{"formula": "TaCl* dissociation to Ta* + Cl* on Cl-precovered (5.2 nm⁻²) Si-terminated TaSi2(10-12)", "case": "1.53 nm² cell", "xc": "rev-vdW-DF2", "remark": "the barrier may be too high, as the path starts above the reactants' lowest state; the saddle has no imaginary mode on a rigid slab; the surface itself rearranges; the layer rearranges into a higher form than its reference, and a lower one may exist; the barrier may be too low, as DFT didn't follow the whole path", "Ta-Cl distance in the transition state (breaking bond) [Å]": 4.05, "net Bader charge on the adsorbate in the transition state [e]": 0.04, "zero-point correction to the forward barrier [eV]": -0.01}